Formula	Symmetry	Method	Result
ordered Ba0.75Sr0.25O (110)	#221	r2SCAN	surface energy 0.6 J m⁻²
trigonal MgCl2 (0001)/orthorhombic ZnGeN2 (100) stack	-	r²SCAN+rVV10	work of separation 0.294 J m⁻²; minimum distance across the interface d_min 3.25 angstrom; potential step due to the interface dipole -0.236 eV